DFT results

delta-Ni2Al3 in P-3m1, (0001) surface, 14.8 Å film by DFT-PBE → work function 4.34 eV
(11-20)-oriented rhombohedral Ga1 In1 P2 surface in R-3m, 7.6 Å film by PBE+D3(BJ) → work function 4.85 eV